First-principles data

formula; space group; system; method; remark; result
MoInO4; I41md; -; PET-OMat-S (machine-learned potential); -; B0 175 GPa
V2WO8; Cm; -; DFT (r2SCAN); -; "lattice parameter along the a axis 18.97 angstrom; b lattice parameter 3.664 angstrom; D_calc 4.813 g/cc; nearest-neighbor distance averaged over all atoms 1.726 angstrom; β (conventional cell) 90.12 °"
Ti3NbNi2; Fmm2; -; r2SCAN+rVV10; -; DOS near EF (about ±0.2 eV) 1.059 states/eV per atom
RbIrSe2; R-3m; on the lattice of KIrSe2; RS-DDH; -; calculated bandgap 1.71 eV
Cd2Zn2STe2Se; Pm; -; RS-DDH; -; calculated bandgap 1.10 eV
Ti2CrN; P-3m1; -; DFT (PBEsol); -; B0 156 GPa
SrGaAlSe4; P4/nbm; -; DFT (PBEsol); -; ΔEf -1.15 eV per atom
Cd3HgSeS2Te; Cm; -; PET-MAD-S 1.6 (machine-learned potential); -; "Voigt–Reuss–Hill shear modulus 14.15 GPa; Young's modulus (Voigt–Reuss–Hill average) 38.65 GPa; highest zone-center phonon frequency of the computed cell 260.7 cm⁻¹; formation energy referenced to the Cm phases of Cd3HgSe3Te and Cd3HgS3Te -0.813 meV/atom; Poisson's ratio (Hill) 0.365; polycrystalline longitudinal sound velocity 3.372 km/s"
cesium hexachloropalladate(IV); Fm-3m; -; DFT (r2SCAN); -; calculated bandgap 1.62 eV
HgMg4STe4; R3m; -; HSEsol; -; mean atomic volume 30.9 Å3/atom
TaNbCN; Pmn21; -; revTPSS; -; calculated bandgap 0.00 eV
MgZn3O4; P-4m2; -; vdW-DF2; without LO-TO splitting; highest Γ-point phonon frequency 568 cm⁻¹
boron monoselenide; R-3m; on the lattice of BS; DD-r2SCANH; doubtful: a control may not isolate what it is meant to, or may not be quite as described; calculated lowest direct bandgap 4.580 eV
Ti3WN2; Imm2; -; hybrid DFT (HSE06); doubtful: it includes the strain energy of another functional's geometry; ΔEf -1.07 eV per atom
MoWSe2Te2; P3m1; -; rVV10; -; ΔEf -0.27 eV per atom
YNiHgGe2; I-4m2; on the lattice of YNiHgSi2; hybrid DFT (HSE06); -; calculated bandgap 0.00 eV